Calculated properties

formula & symmetry & case & functional & remark & result & experiment \\
\hline
MoP & P-6m2 & - & SCAN & - & average DOS within approximately ±0.4 eV of the Fermi level 0.382 states/eV per atom & - \\
K3CaHP2O8 & C2/m & He_{i}^{×} center, 30-atom host supercell & HISS & - & theoretical largest energy gap near the Fermi level 7.970 eV; theoretical E_LUMO − E_HOMO 7.970 eV & - \\
YScAl2N4 & P2/m & V_{Y}^{×} center, 32-atom host supercell & r²SCAN & - & average outward breathing displacement of the defect's nearest neighbours 0.035 Å; maximum host-atom displacement Δr_max 0.146 Å & - \\
CoPt4Ni4 & I4/mmm & (100)-oriented surface, 11.9 Å thin film & GGA-PBEsol & - & net magnetic moment μ 0.72 μ_B/atom & - \\
Ag5BiTe6 & C2/m & Ag_{Te}^{×} center (site 2 of 2), supercell size: 36 atoms, reference: pure elements & GGA-PBEsol & - & formation energy E_f 0.75 eV & - \\
Ca2PdZn4Si3 & P-4m2 & Sr substituting for Ca, 1 in 8 & r2SCAN+SOC & - & average DOS within approximately ±0.4 eV of the Fermi level 0.303 states/eV per atom & - \\
Pd6SnTe2 & I4mm & (100)-oriented surface, 8.0 Å thin film & HSE & doubtful: it includes the strain energy of another functional's geometry & surface energy 0.88 J m⁻² & - \\
CoNiAl & I41md & Ge_{Al} center (next to 2 Al, 6 Co and 4 Ni), doped with 25% germanium & r²SCAN & doubtful: two programs disagree under PBEsol & total spin moment ms of the cell 6.94 μ_B & - \\
Rb2PdPtO4 & Amm2 & (010) surface, 4.9 Å film & GGA-PBEsol & - & theoretical band gap 0.00 eV & - \\
Cu2HfSe2Te & C2/m & (110) surface, 11.5 Å film & HSE & - & electron affinity (EA) 4.25 eV & - \\
Ag2HgBr4 & I-4 & - & PET-OMat-S (machine-learned potential) & - & bulk modulus B 10 GPa & - \\
zinc-blende indium mononitride & - & Nb_{In} center, 1 in every 16 substituted & HSE & - & theoretical largest energy gap near the Fermi level 0.569 eV; theoretical E_LUMO − E_HOMO 0.000 eV & undoped InN (zincblende, F-43m): band gap = 0.61 eV (direct) \\
A15 V3Ir & - & - & HSEsol & - & average DOS within approximately ±0.4 eV of the Fermi level 0.417 states/eV per atom & - \\
HfNiP & Pnma & V_{Ni}^{×} center, 24-atom host supercell & r²SCAN & - & average DOS within approximately ±0.4 eV of the Fermi level 0.446 states/eV per atom & - \\
MgO (magnesium monoxide) & P63mc & (11-20)-oriented surface, 6.5 Å thin film & SCAN & - & electron affinity (EA) 2.34 eV & MgO (Fm-3m): electron affinity = 1 eV \\
VGa2O4 & Imma & - & PBEsol+DMFT & - & long-time d-shell moment in the paramagnet (maximum over sites) 2.898 μ_B; largest instantaneous d-shell magnetic moment 2.983 μ_B & - \\
TlCNS & Pbcm & (010)-oriented surface, 10.0 Å thin film & HSE & - & theoretical band gap 3.00 eV & - \\
Sc3RhPd2Ga3 & P-62m & - & SG4 & - & average DOS within approximately ±0.4 eV of the Fermi level 0.645 states/eV per atom & - \\
RuWO5 & Amm2 & (110)-oriented surface, 4.0 Å thin film & TM & doubtful: a missing or small moment may come from starting with too little spin, or none & electron affinity (EA) 6.72 eV & - \\
ordered SnS0.75SeTe0.25 & Pm & V_{Sn}^{×} center (next to 4 S and 2 Se), supercell size: 24 atoms, reference: pure elements & r2SCAN-L & doubtful: it includes the strain energy of another functional's geometry & formation energy E_f 4.08 eV & - \\
Cu3Au-type Mn3Sb & - & (111)-oriented surface, 4.3 Å thin film & HSE & doubtful: it includes the strain energy of another functional's geometry & surface energy 1.04 J m⁻² & - \\
stannite Cu2HgGeS4 & I-42m & P substituting for Ge, 1 in 4 & r²SCAN & - & lattice constant a 5.576 Å; c-axis length 10.19 Å; mean distance between the dopant and its 4 nearest neighbours 2.109 Å; per-atom volume change ΔV/V0 -0.441 % & - \\
GdFe5 & P6/mmm & - & HSE & - & average DOS within approximately ±0.4 eV of the Fermi level 0.457 states/eV per atom; spin polarization ratio near the Fermi energy -53.32 %; maximum local spin moment 7.588 μ_B & - \\
Sc3PdO & I4/mcm & (100)-oriented surface, 6.0 Å thin film & HSE & - & average DOS within approximately ±0.2 eV of the Fermi level 0.580 states/eV per atom & - \\
MgYSn2 & I-42m & neutral Mg vacancy, 32-atom cell, from the pure elements & r2SCAN+rVV10 & - & formation energy E_f 1.41 eV & - \\
ordered Hf0.75Zr0.25S2 & Cm & - & PET-OMAD-S+D3(BJ) (machine-learned potential) & - & ΔHf -1.70 eV per atom & - \\
Sc9In3O2 & P-3m1 & S_{O} center, 1 in every 4 substituted & SG4 & - & average DOS within approximately ±0.4 eV of the Fermi level 0.900 states/eV per atom & - \\
ordered Mg1.5Zn4.5Al & Immm & (001)-oriented surface, 11.7 Å thin film & HSE12s & - & theoretical band gap 0.00 eV & - \\
MgCdZnS3 & C2 & Hg_{Cd} center, 1 in every 5 substituted & M05-2X & - & theoretical largest energy gap near the Fermi level 5.045 eV; theoretical E_LUMO − E_HOMO 5.045 eV & - \\
VPtSe4 & C2/m & 2D slab, layer number N = 1 & r2SCAN+D3(BJ) & - & cleaving energy 0.44 J m⁻² & - \\
PbNbO3 & Pm-3m & In substituting for Pb, 14.3% In & MS0 & - & average DOS within approximately ±0.4 eV of the Fermi level 0.334 states/eV per atom & - \\
Gd2CuO4 (gadolinium copper oxide) & I4/mmm & (100)-oriented surface, 7.7 Å thin film & HSEsol & - & theoretical band gap 0.00 eV & bulk Gd2CuO4 (I4/mmm): optical gap = 1.36 eV \\